DFT results

Within B3LYP-D4/C-PCM, the INT3 species formed when aqueous H₃PO₄ cleaves the Hf-O bond of the HfO₂ cluster model Hf(OH)₃-OHf(OH)₃ (no further explicit waters, etchant at 1 mol/L, a path on which the metal first binds the new group; at this point: with the bond whole and a new group other than water on the metal) is found to have a Hf-O distance (bond to the leaving group) of 2.318 Å.
the transition state of the gas-phase reaction Hf(CH3O)(MeCp)2(CH3) + SiH(NH2)3 → HfH(MeCp)2(CH3) + Si(NH2)3(OCH3) (singlet path; second reactant: a molecular model of a hydride on nitride; surface modeled: silicon nitride) was studied in ωB97X-D3(BJ), where its Hf-O distance (breaking bond) equals 2.04 Å, its Hf-O Mayer bond order (breaking bond) equals 0.68, its Si-H distance (breaking bond) equals 1.49 Å, its Si-H Mayer bond order (breaking bond) equals 0.81, its Hf-H distance (forming bond) equals 2.36 Å and its Hf-H Mayer bond order (forming bond) equals 0.15.
Within B3LYP-D4/C-PCM, the first intermediate (IM1) of the aqueous Hf(OH)₃-OHf(OH)₃ + HF reaction (Hf–O cleavage, HfO₂ cluster model) (4 further explicit waters, etchant at 1 mol/L, a path on which the metal first binds the new group; at this point: with the bond whole and a new group other than water on the metal) is found to have a Hf-O distance (bond to the leaving group) of 2.202 Å, a Hf-F distance (new bond) of 2.019 Å and an angle between the new bond and the bond to the leaving group of 87 degrees.